Simulation summary

| formula | space group | system | functional | (0/+1) level relative to the valence band maximum [eV] | donor ionization energy (0/+1) [eV] |
|---|---|---|---|---|---|
| Hg2(AsO4)F | C2/c, #15 | V_F center | r²SCAN with HSE06 band edges | 2.18 | 0.03 |